DFT results

r²SCAN predicts that a neutral N vacancy (site 1 of 5) in Sc3In3Ga2N8 [C2/m] (48-atom cell, from the pure elements) has a formation energy of 2.74 eV.
PET-OMAD-S (machine-learned potential) predicts that triclinic Ga2AlZn3Au3Ti3 [P-1] has a Voigt–Reuss–Hill shear modulus of 47.62 GPa, a polycrystalline Young's modulus (Hill) of 126.7 GPa, a highest zone-center phonon frequency of the computed cell of 337.3 cm⁻¹, a ΔH_mix relative to TiAuZnGa (Pmmm) and TiAuZnAl (Pmmm) of 0.913 meV/atom, a Voigt-Reuss-Hill Poisson ratio ν_VRH of 0.330 and a vL (polycrystal) of 4.353 km/s.
MACE-MPA-0 (machine-learned potential) predicts that AgInSn2 [P4/mmm] has a Voigt–Reuss–Hill shear modulus of 8.72 GPa, a polycrystalline Young's modulus (Hill) of 24.47 GPa, an elastic constant C11 of 60.42 GPa, an elastic constant C12 of 33.00 GPa, an elastic constant C13 of 36.05 GPa and an elastic constant C33 of 46.98 GPa.
MS-B86bl predicts that the neutral V_Mg defect in tetragonal ZrHf2Mg2 [I4/mmm] (simulation box of 25 atoms) has a density of states within about 0.4 eV of the Fermi energy of 0.780 states/eV per atom.
r2SCAN+SOC gives the (001) surface of WRh2 [I41/amd] (5.7 Å film) a work function of 4.90 eV.
rVV10 gives the I_Se defect (next to 3 Hf) in monoclinic TiHf3Se6Te2 [P2/m] (1/24 substitution) a density of states within about 0.4 eV of the Fermi energy of 0.380 states/eV per atom.
r²SCAN predicts that monoclinic Sn2Au2Pd (001) [C2/c] (t_film = 9.8 Å) has a surface energy per unit area of 0.77 J/m².
HSE12s predicts that monoclinic TiNa2O3 (001) [C2/c] (t_film = 5.0 Å) has a calculated direct band gap of 4.968 eV.
HSE06 predicts that monoclinic Sn2Pb2SeTe3 [C2/m] (remark: doubtful) has an electron effective mass m* of 0.13 m_0.
PBEsol predicts that tetragonal CuNi (001) [I41/amd] (t_film = 5.2 Å) has a magnetic moment of 0.26 μB per atom.
HSE06 predicts that orthorhombic zinc(II) selenide (100) [Pmmn] (t_film = 4.0 Å) has a calculated band-gap energy of 3.50 eV. In the lab, bulk ZnSe (phase not stated) shows a band gap of 2.8 eV (77 K).
HSE06 predicts that Bi substituting for Sc in Sc2AsSe [P63/mmc] (25% Bi) has a density of states within about 0.4 eV of the Fermi energy of 0.328 states/eV per atom.
GFN1-xTB (tight binding) gives hexagonal MoW3S2Se6 [P-6m2] (remark: doubtful: it relaxed to a cell whose proportions differ from the given one's by over 8%) a calculated largest gap near EF of 1.069 eV and a calculated electronic gap between occupied and empty levels of 1.069 eV.
rMS-RPBEl gives the (100) surface of AlHfNbO6 [P42nm] (9.3 Å film) (remark: doubtful: it includes the strain energy of another functional's geometry) a surface energy per unit area of 0.87 J/m².
LDA gives the Lu_Ba defect (6-fold site) in palmierite-type Nb2Ba3O8 (1/12 substitution) (remark: doubtful: it includes the strain energy of another functional's geometry) an energy of substitution of 1.52 eV.
PBEsol predicts that Ni3In [P63/mmc] has a density of states within about 0.4 eV of the Fermi energy of 1.164 states/eV per atom, a spin polarization ratio near the Fermi energy of -19.56 % and a maximum spin magnetic moment on a single atom of 0.180 μB.